| Compound | Space group | experimental value | Functional | Length of lattice vector a [Å] | Unit-cell edge length c [Å] | D_calc [g/cm^3] | Mean nearest-neighbour (NN) spacing [Å] |
|---|---|---|---|---|---|---|---|
| Ta2GaC | R3m | Ta2GaC (P63/mmc): density = 13.01 g/cm³ (X-ray diffraction) | r²SCAN | 3.086 | 20.56 | 13.03 | 2.332 |